Within GGA-PBEsol, simple cubic antimony (at a pressure of 4 GPa) (remark: doubtful) is found to have a density of electronic states g(E) within roughly 0.2 eV on either side of the Fermi level of 0.448 states/eV per atom.
Within PBE0@PBE, NbOI2 (C2) is found to have a calculated smallest valence-to-conduction band gap at the same k-point of 2.414 eV.
Within GGA-PBE, L12 Cu3Fe (remark: not the ground state) is found to have a density of electronic states g(E) within roughly 0.2 eV on either side of the Fermi level of 1.475 states/eV per atom, an avg. Fermi velocity v_F of 1.679 10⁵ m/s, a spin polarization ratio near the Fermi energy of -83.85 %, a Hill shear modulus of 25.51 GPa, a VRH-averaged elastic modulus E of 72.09 GPa and a C11 of 154.0 GPa.
Within SevenNet-l3i5 (machine-learned potential), Cd2AuPtGe2 (R-3m) is found to have an E_f of -0.23 eV atom⁻¹.
MgAg2C2O6 (R-3) (constrained to the Na2MgC2O6 lattice) was studied in HSE, where its calculated smallest valence-to-conduction band gap at the same k-point equals 3.590 eV.
Al2KRbBr8 (Cmmm) was studied in rVV10, where its directionally averaged hole effective mass (harmonic mean) equals 2.480 mₑ.
Within GGA-PBEsol, SnAlAg (I4mm) (constrained to the AgInSn lattice) (remark: doubtful) is found to have a density of electronic states g(E) within roughly 0.2 eV on either side of the Fermi level of 0.449 states/eV per atom and an avg. Fermi velocity v_F of 10.33 10⁵ m/s.
cubic strontium titanate (Pm-3m) (-1.5% uniaxial deformation along [111]) was studied in MACE-MPA-0 (machine-learned potential), where its elastic strain energy equals 2.401 meV per atom and its σ (uniaxial, tension positive) equals -4.181 GPa.
In5AuNi2Pd2 (Pm) (+2% (001) biaxial strain, out-of-plane dimension fixed) was studied in GGA-PBEsol, where its calculated electronic band gap equals 0.00 eV.
Within r²SCAN, Ti2ZrPb3O9 (Cmmm) is found to have a lattice parameter along the a axis of 5.678 Å, a unit-cell parameter b of 17.01 Å, a lattice parameter c of 4.032 Å, a calculated density of 8.123 g/cm3, an average nearest-neighbor distance of 2.090 Å and a shortest Pb–neighbor distance in the first coordination shell of 2.505 Å.
Within EAM (force field), Pt7Cu (Fm-3m) (-0.5% uniaxial deformation along [110]) is found to have an elastic strain energy of 0.252 meV per atom and a σ (uniaxial, tension positive) of -1.119 GPa.
lithium gallate (LiGaO2) (P41212) (constrained to the LiAlO2 lattice) was studied in HSE06@PBE, where its calculated smallest valence-to-conduction band gap at the same k-point equals 5.266 eV. In the lab, unstrained LiGaO2 (Pna21) shows a band gap of 5.2 eV.